Simulation summary

Sr2RuRhO6 in R-3; DFT-PBEsol; volume: 12 Å3/atom
Pb2MgSnS4 in R-3m; DFT-r2SCAN; ΔHf: -0.8 eV per atom
ordered Cd0.2Mg0.8Se0.2Te0.8 in Imm2; DFT-r2SCAN; B0: 40 GPa
AsLaSb in P4/nmm; DFT-PBEsol; volume: 26 Å3/atom
Mn-Co-Bi compound MnCoBi3 in Cmmm; DFT-PBEsol; net magnetization: 0.8 μ_B/atom
ordered Sn0.125Ge0.75Si0.125 in Amm2; DFT (LDA) (remark: doubtful: it includes the strain energy of another functional's geometry); ΔHf: 0.0 eV per atom
FeLuNS in P4/mmm; DFT-PBEsol (remark: not the ground state); elastic stiffness coefficient c12: 117.3 GPa; elastic stiffness coefficient c13: 39.45 GPa; elastic stiffness coefficient c33: 216.4 GPa; elastic stiffness coefficient c44: 43.73 GPa; largest atomic spin magnetic moment: 2.799 μ_B; ν_VRH: 0.256
ordered Sr0.25Ca0.75Cu in P3m1, +1% uniaxial strain parallel to [1-100]; DFT-r2SCAN; calculated energy gap: 0.0 eV
Fe-Co-Pt-Ru compound Fe6CoPt2Ru in P4mm; DFT-PBEsol; electronic DOS in a window of about ±0.2 eV centered on the Fermi energy: 0.921 states/eV per atom; spin polarisation near the Fermi level: -27.90 %; largest atomic spin magnetic moment: 2.884 μ_B
C6FeP6Pb2 in P-3; r²SCAN+rVV10; electron effective mass m*: 0.42 m_e
CaAu2Sn7 in I4/mmm, +0.75% uniaxial strain along [001]; DFT-HSE06; calculated energy gap: 0.0 eV
CoGe2Ir2PtSi6 in Pm, under biaxial strain of -3% in the (001) plane; r²SCAN+SOC; volume: 15 Å3/atom